Calculations on the elementary step cyclo[C(O)CH2CHCHCHCHCH2CH]* + O* -> cyclo[C(O)CH2CHCHCHCHCHCH]* + OH* on the Cu(111) surface with r²SCAN+rVV10//rev-vdW-DF2 (remark: the same calculation in rev-vdW-DF2 missed its lab check) yield an energy barrier measured from the isolated adsorbed reactants of 0.51 eV.